First-principles data

compound; case; functional; fraction of the mode's kinetic energy localized on the defect's H atom; vibration angle of the defect's H atom with respect to the c-axis [degrees]
4H-silicon carbide; pair made of a C-site vacancy and a H interstitial defect (V_C–H_i), 4H polytype, charge -1, C1 symmetry, local vibrational mode: the 2nd highest of 2, a bend or wag of H across its bonds to Si and Si; r2SCAN meta-GGA; 0.85; 48